Within PBEsol on r²SCAN geometries, Mg on Ti's site in amorphous Ti47N33O20 (mean over sites) (remark: not checked against measurements; a learned potential made the glass) is found to have a substitutional defect formation energy (bulk Mg and bulk Ti reservoirs) of 1.73 eV.
Within rev-vdW-DF2, one Pd_Si substitutional defect at 4.5 Å depth under the h-MoSi2(10-11) surface with Si termination (remark: this method missed its lab check on pure metals) is found to have a formation energy of substitutional Pd on the Si site (referenced to the elemental solids) of 1.31 eV.
Within RPBE on rescaled rev-vdW-DF2 geometries, Ir substituting for one Al atom in the top layer of Al/Rh-terminated RhAl(110) (remark: the same calculation in rev-vdW-DF2 missed its lab check on pure metals) is found to have a formation energy of substitutional Ir on the Al site (referenced to the elemental solids) of 2.76 eV and a segregation energy relative to the equivalent site 4.3 Å below the surface (negative if this site is favored) of -0.75 eV.
Within RPBE on r²SCAN geometries, Ti at an Cu site in a-Cu50Zr50 (mean across local environments, one per site) (remark: not checked against measurements; a learned potential made the glass) is found to have a substitutional defect formation energy (bulk Ti and bulk Cu reservoirs) of 0.76 eV.
Within BEEF-vdW on rescaled rev-vdW-DF2 geometries, F in place of one Ni atom 1.7 Å below the ferromagnetic Ni(100) surface (remark: the same calculation in rev-vdW-DF2 missed its lab check on pure metals; metastable, as the impurity lies over 1 eV lower away from the site) is found to have a substitutional defect formation energy E_f (F source: gaseous HF − ½ H2, Ni sink: ferromagnetic solid Ni) of 2.92 eV and a segregation energy relative to the equivalent site 5.2 Å below the surface (negative if this site is favored) of 0.04 eV.
Within BEEF-vdW on rescaled rev-vdW-DF2 geometries, substitutional H at the W site 3.1 Å below the Si-terminated (112) surface of tetragonal WSi2 (H at the side of the vacancy, vacancy formation included) (remark: the same calculation in rev-vdW-DF2 missed its lab check on pure metals) is found to have an E_sub(H_W), references ½ H2 gas and solid W of 3.10 eV and a segregation energy relative to the equivalent site 5.1 Å below the surface (negative if this site is favored) of -0.53 eV.
Within rev-vdW-DF2, Ru substituting for one Si atom in the top layer of Si/Ti-terminated Ti5Si3(0001) (remark: this method missed its lab check on pure metals) is found to have a formation energy of substitutional Ru on the Si site (referenced to the elemental solids) of 1.16 eV.
Within RPBE on rescaled rev-vdW-DF2 geometries, a substitutional Nb atom in the top layer of Pt(111) (remark: the same calculation in rev-vdW-DF2 missed its lab check on pure metals) is found to have a formation energy of substitutional Nb on the Pt site (referenced to the elemental solids) of -2.32 eV and a segregation energy relative to the equivalent site 4.6 Å below the surface (negative if this site is favored) of 1.02 eV.
Br substituting for one Si atom in the top layer of Si/Ti-terminated TiSi(210) (b shortest, a longest axis, Br relaxes away from the substitutional position) was studied in BEEF-vdW on rescaled rev-vdW-DF2 geometries (remark: the same calculation in rev-vdW-DF2 missed its lab check on pure metals), where its formation energy of substitutional Br on the Si site relative to HBr(g) − 1/2 H2(g) and Si(s) equals -0.49 eV and its segregation energy relative to the equivalent site 5.0 Å below the surface (negative if this site is favored) equals -3.88 eV.
Re at an Ru site in a-Ru37Ta37N26 (mean across local environments, one per site) was studied in r2SCAN (remark: not checked against measurements; a learned potential made the glass; only 2 sites gave a value), where its substitutional defect formation energy (bulk Re and bulk Ru reservoirs) equals 0.37 eV.
Within RPBE on r²SCAN geometries, Nb on Ni's site in amorphous Ni50Ta50 (mean over sites) (remark: not checked against measurements; a learned potential made the glass; only 2 sites gave a value) is found to have a substitutional defect formation energy (bulk Nb and bulk Ni reservoirs) of 1.04 eV.
substitutional H at the Ni site 4.3 Å below the Al-terminated NiAl(100) surface (H at the side of the vacancy, vacancy formation included) was studied in rev-vdW-DF2 (remark: this method missed its lab check on pure metals; the clean slab may be magnetic; run without spin, though it may be magnetic), where its substitutional energy of H in place of Ni (H from ½ H2 gas, Ni to FM bulk Ni) equals 1.56 eV.
substitutional Pt at the Zr site 4.3 Å below the Si-terminated ZrSi2(021) surface (lattice parameters c < a < b) was studied in rev-vdW-DF2 (remark: this method missed its lab check on pure metals), where its formation energy of substitutional Pt on the Zr site (referenced to the elemental solids) equals 2.95 eV and its segregation energy relative to the equivalent site 4.6 Å below the surface (negative if this site is favored) equals 0.20 eV.
Within PBEsol on r²SCAN geometries, In at an Zr site in a-Ru50Zr50 (mean across local environments, one per site) (remark: not checked against measurements; a learned potential made the glass; only 1 site gave a value) is found to have a substitutional defect formation energy (bulk In and bulk Zr reservoirs) of 0.85 eV.
Within BEEF-vdW on rescaled rev-vdW-DF2 geometries, Ir filling a single Rh vacancy 0.8 Å beneath the MnP-type RhSi(011) surface with Si termination (indexed with b < a < c) (remark: the same calculation in rev-vdW-DF2 missed its lab check on pure metals) is found to have a formation energy of substitutional Ir on the Rh site (referenced to the elemental solids) of 0.24 eV and a segregation energy relative to the equivalent site 3.3 Å below the surface (negative if this site is favored) of 0.02 eV.
Within r²SCAN+rVV10 on rescaled rev-vdW-DF2 geometries, Ni/Si-terminated NiSi(010) with one Si atom in the outermost plane replaced by Sn (indexed with b < a < c) (remark: the same calculation in rev-vdW-DF2 missed its lab check on pure metals) is found to have a substitution energy referenced to solid α-Sn and solid Si of -0.48 eV and a segregation energy relative to the equivalent site 5.0 Å below the surface (negative if this site is favored) of -1.89 eV.
Within r²SCAN+rVV10 on rescaled rev-vdW-DF2 geometries, a substitutional Nb atom in the top layer of Ir(100) (remark: the same calculation in rev-vdW-DF2 missed its lab check on pure metals; the real surface reconstructs, unlike this one) is found to have a formation energy of substitutional Nb on the Ir site (referenced to the elemental solids) of -1.83 eV and a segregation energy relative to the equivalent site 3.8 Å below the surface (negative if this site is favored) of 0.05 eV.
Within RPBE on rescaled rev-vdW-DF2 geometries, Ge in place of one Si atom in the top plane of the Si-terminated C49-TiSi2(021) surface (axes a < c < b) (remark: the same calculation in rev-vdW-DF2 missed its lab check on pure metals; the real surface would probably be partly covered by its own adatoms) is found to have a formation energy of substitutional Ge on the Si site (referenced to the elemental solids) of -0.26 eV and a segregation energy relative to the equivalent site 5.4 Å below the surface (negative if this site is favored) of -0.60 eV.
substitutional Ga on the Ta site 3.7 Å below the N-terminated ε-TaN(10-11) surface was studied in RPBE on rescaled rev-vdW-DF2 geometries (remark: the same calculation in rev-vdW-DF2 missed its lab check on pure metals), where its E_subst for Ga replacing Ta, with μ(Ga) = E(GaH3, gas) − (3/2)E(H2, gas) and μ(Ta) = E(solid Ta) per atom equals 3.01 eV.
Within rev-vdW-DF2, one substitutional H at a first-layer Si site on Ru/Si-terminated RuSi(110) with the CsCl structure (H at the side of the vacancy, vacancy formation included) (remark: this method missed its lab check on pure metals) is found to have an E_sub(H_Si), references ½ H2 gas and solid Si of 1.65 eV and a segregation energy relative to the equivalent site 4.2 Å below the surface (negative if this site is favored) of -0.18 eV.
Within RPBE on r²SCAN geometries, Sb at an Ta site in a-Ta40W35Si25 (mean across local environments, one per site) (remark: not checked against measurements; a learned potential made the glass; only 2 sites gave a value) is found to have a substitutional defect formation energy (bulk Sb and bulk Ta reservoirs) of 2.18 eV.
Within RPBE on rescaled rev-vdW-DF2 geometries, the TiN(100) surface with one Ti atom 0.2 Å below it replaced by Nb (remark: the same calculation in rev-vdW-DF2 missed its lab check on pure metals) is found to have a formation energy of substitutional Nb on the Ti site (referenced to the elemental solids) of 1.22 eV.
Within PBEsol on r²SCAN geometries, Hf at an Ti site in a-Ru50Ti50 (mean across local environments, one per site) (remark: not checked against measurements; a learned potential made the glass; only 1 site gave a value) is found to have a substitutional defect formation energy (bulk Hf and bulk Ti reservoirs) of 0.33 eV.
one Ir atom filling a monovacancy 5.2 Å beneath the Rh(110) surface was studied in rev-vdW-DF2 (remark: this method missed its lab check on pure metals), where its formation energy of substitutional Ir on the Rh site (referenced to the elemental solids) equals -0.06 eV.
one Ag atom filling a monovacancy 4.6 Å beneath the Mo(100) surface was studied in RPBE on rescaled rev-vdW-DF2 geometries (remark: the same calculation in rev-vdW-DF2 missed its lab check on pure metals), where its formation energy of substitutional Ag on the Mo site (referenced to the elemental solids) equals 2.11 eV.
Within RPBE on rescaled rev-vdW-DF2 geometries, substitutional Pd at the Nb site 0.7 Å below the Si-terminated NbSi2(10-12) surface (remark: the same calculation in rev-vdW-DF2 missed its lab check on pure metals) is found to have a formation energy of substitutional Pd on the Nb site (referenced to the elemental solids) of 0.30 eV and a segregation energy relative to the equivalent site 4.1 Å below the surface (negative if this site is favored) of -1.42 eV.
Within r²SCAN+rVV10 on rescaled rev-vdW-DF2 geometries, H in place of one Si atom 4.5 Å below the Si-terminated IrSi(011) surface (axes b < a < c, H sits at the side of the vacancy, whose formation is included) (remark: the same calculation in rev-vdW-DF2 missed its lab check on pure metals; a whole plane shifted sideways, so it may depend on the slab's size) is found to have an E_sub(H_Si), references ½ H2 gas and solid Si of 2.85 eV.